Simulation summary

When C on Al's site in alpha-Al2O3 (R-3c) (net spin 0 μB at charge -1 and 1 μB at charge -2, in a metastable form at charge -1) is calculated with DD-r2SCAN (remark: it has rearranged away from the named sites; one charge is never the lowest (negative U); one vibration describes it poorly; such barriers missed their lab check, and real ones can be far lower), the Marcus hole-capture barrier, q = -2 is 1.66 eV. We ran RPBE on rescaled r2SCAN geometries on a substrate-free layer, 0.68 nm thick, parallel to the (112) plane of niobium arsenide (I41md, tetragonal) (6 atomic layers, unlike faces with the top one Nb-terminated, with 3.2 Cl atoms/nm² adsorbed in an ordered layer on the top face, 300 K, current along [11-1]) (remark: not checked against measurements; functionals differ widely on its moments; very sensitive to the Fermi level) and found that its conductance per unit width in the ballistic limit is 0.984 G₀/nm, its Sharvin conductance per unit area is 0.111 ×10¹⁵ S/m², its ballistic conductance per area normalized to the bulk value is 3.50, its σ/σ_bulk in the constant relaxation time approximation with τ = τ_bulk is 1.50 and its majority-spin fraction of the ballistic conductance is 41 %. We ran DFT-r2SCAN on a defect pair of Nb at the Zr position and Cl at the O position (Nb_Zr–Cl_O) in monoclinic zirconium dioxide (charge -2, on the O site with 3 Zr at 2.05 to 2.16 Å) (remark: such values missed their lab check, which had only other elements) and found that its initial-state chemical shift of the zirconium 3d binding energy for one atom 2.9 Å from the centre of the defect, referenced to the perfect lattice is -0.31 eV, its initial-state Zr 3d core-level binding-energy shift relative to the perfect crystal (single atom 3.6 Å from the defect center, lower value of the 2 inequivalent sites at that distance) is -1.60 eV, its Zr 3d BE(defective) − BE(pristine), initial state only, single atom, higher-valued of 2 kinds of site at 3.6 Å from the defect centre is -0.07 eV, its initial-state chemical shift of the zirconium 3d binding energy for one atom 4.0 Å from the centre of the defect, referenced to the perfect lattice is -0.83 eV and its initial-state chemical shift of the zirconium 3d binding energy for one atom 4.1 Å from the centre of the defect, referenced to the perfect lattice is -1.06 eV. When the gas-phase protolysis MoO2(acac)2 + HCl → MoO2(acac)Cl + Hacac (Hacac: acetylacetone (enol), acac: acetylacetonate) is calculated with PBE0-D3(BJ)//ωB97X-D3(BJ) (remark: the same calculation in ωB97M-V missed its lab check on activation energies), the activation enthalpy at 298 K relative to the separated reactants on the singlet surface is 28.2 kJ/mol.